Calculated properties

| formula | symmetry | case | functional | remark | result |
|---|---|---|---|---|---|
| the product complex of the gas-phase ligand exchange GaF3 + BH3 → GaHF2 + BH2F | - | singlet | ωB97X-D3(BJ) | - | scissile Ga–F bond distance 1.94 Å; Ga–F Mayer BO (bond cleaved in the reaction) 0.50; scissile B–H bond distance 3.66 Å; B–H Mayer BO (bond cleaved in the reaction) 0.00; Ga–H distance (bond formed in the reaction) 1.53 Å; Mayer bond order of the new Ga–H bond made by the reaction 0.97 |
| amorphous indium gallium zinc oxide with an atomic ratio of In:Ga:Zn = 4:2:3 | - | O atom (bonded to 3 In and 1 Ga; to 3 In without the defect; 2.63 Å from the defect) at interstitial H (charge -1; as a hydroxyl; nearest metals Ga at 2.4 Å, Zn at 2.5 Å, Ga at 2.8 Å, Ga at 2.9 Å and In at 3.0 Å) | LAK on r2SCAN geometries | such values missed their lab check; a learned potential made the glass; it may ionize in a larger cell; metals trap two of the electrons, and in HSE06 such forms are almost never as stable as charge +1; includes a lasting rearrangement of the glass | C_Q (e²qQ/h) of ¹⁷O 3.32 MHz |
| Si3N4 in non-crystalline form | - | reaction Si-N + NH3 → Si-NH2 + H-N of one molecule with one Si-N bond, attack at the Si of one SiN4 unit, 1.74 Å bond taken as typical, leaving N shared by 3 Si at 118° and 124° to this bond | PBE0-D3(BJ) on r2SCAN+rVV10 geometries | a learned potential made the glass | calculated gamma-point energy gap of the simulation cell before exposure to the molecule 5.17 eV; calculated Γ-point band gap of the supercell in the pre-reaction complex 5.08 eV |
| gas-phase ion-pair dissociation e⁻ + GeHBr2 → GeHBr⁺ + Br⁻ + e⁻ | - | - | B2GP-PLYP-D3(BJ)//ωB97X-D3(BJ) | not checked against measurements | thermodynamic threshold energy at 0 K 7.94 eV |
| monolayer Ga2S3 in the α-In2Se3 structure | - | biaxial strain: -2%, starting geometry for relaxation: polar, metal coordination: 4 (bottom), 6 (top) | PBEsol with spin-orbit coupling | not checked against measurements | E_VBM − E_vac(top) at 0.27 of the way from Γ to M -6.628 eV; E_CBM(M) − E_vac (top side) -4.961 eV |
| monoclinic ZrO2 | P21/c | vacancy of O next to a vacancy of O, in its lowest form at each charge | DFT (r2SCAN) | the supercell may bias an open shell's anisotropy; not checked against measurements | P_min (q = -1, EF at VBM), lowest principal value of the elastic dipole tensor Pij (P > 0 for expansion) -5.8 eV; elastic dipole P_mid (intermediate eigenvalue, positive for outward expansion of the crystal), charge -1, EF = VBM -2.3 eV; elastic dipole tensor, max. principal value (q = -1, EF at VBM, > 0 for expansion) 4.5 eV |
| amorphous HfO2 with 6.7 OH per nm² | - | tricarbonyl(trimethylenemethane)ruthenium adsorbed on a full inhibitor layer of bis(dimethylamino)dimethylsilane (bound by SiMe2(NMe2)2 + H* → SiC4H12N* + C2H7N; 1.7 per nm²), 1.19 nm² cell | ωB97M-V//r2SCAN+rVV10 | not checked against measurements; one patch of a glass that a learned potential made | adsorption energy for molecular (undissociated) adsorption, negative if favourable -0.63 eV |
| freestanding MgO thin film with (100) surfaces and 8 cation layers derived from the Fm-3m rocksalt structure | - | 2×2 slab, coverage of 2 HCl per 35 Å² on each face | r2SCAN+rVV10 | not checked against measurements; sensitive to the arrangement of H | average Bader charge on the cations of cation plane 7, counting from the surface of higher vacuum energy 1.67 e; average Bader charge on the cations of cation plane 8, counting from the surface of higher vacuum energy 1.68 e |